a (11-3)-oriented NbLuSr₂O₆ surface in P2₁/c, monoclinic was studied in r2SCAN, where its surface energy per unit area equals 1.27 J/m^2.
a (001)-oriented ReHf₁₅O₃₂ surface in Cm, monoclinic was studied in r2SCAN, where its surface energy per unit area equals 1.20 J/m^2.
Within r2SCAN, a (11-1)-oriented AlBi₈Lu₇O₃₂ surface in C2, monoclinic (remark: may be polar) is found to have a surface energy per unit area of 0.95 J/m^2.
a (210)-oriented BeCdSe₂ surface in Pna2₁, orthorhombic was studied in r2SCAN+rVV10, where its surface energy per unit area equals 0.52 J/m^2.
The (201) surface of TiMo2B2 in P4/mbm was studied in r2SCAN, where its surface energy per unit area equals 3.03 J/m^2.
a (100)-oriented PdSi₂₉N₄₀ surface in P1, triclinic was studied in r2SCAN, where its surface energy per unit area equals 2.33 J/m^2.
Within r2SCAN, a (10-13)-oriented PdCdAs₄O₁₂ surface in P-31m, trigonal is found to have a surface energy per unit area of 1.01 J/m^2.
Within r2SCAN, the (111) surface of Co14Ni in P42/mnm is found to have a surface energy per unit area of 2.45 J/m^2.
Within r2SCAN, a (010)-oriented CuZr₃O surface in Cmcm, orthorhombic is found to have a surface energy per unit area of 1.61 J/m^2.
Within r2SCAN+rVV10, the (211) facet of CO (carbon monoxide) in Pnma, orthorhombic is found to have a surface energy per unit area of 0.06 J/m^2.
Within r2SCAN, the (112) surface of AgAu5Si in P4/mmm is found to have a surface energy per unit area of 0.85 J/m^2.
a (010)-oriented AlTiGe surface in Cmcm, orthorhombic was studied in r2SCAN, where its surface energy per unit area equals 1.10 J/m^2.